First-principles data

We ran HSE06 on InGa2AlSbAs3 (Amm2, no. 38) and found that its volume is 25.7 Å³/atom.

When ordered Ba0.25Ca0.75Te (Cmmm, no. 65) is calculated with SevenNet-l3i5+D3(BJ) (machine-learned potential), the volume is 34.1 Å³/atom.

When IrAl5 (Pmmm, no. 47) ((010) plane strained biaxially by +1.6%) is calculated with r2SCAN, the volume is 15.2 Å³/atom.

When PbMg4SeTe4 (I4/mmm, no. 139) is calculated with PET-MAD-S 1.6 (machine-learned potential), the volume is 27.0 Å³/atom.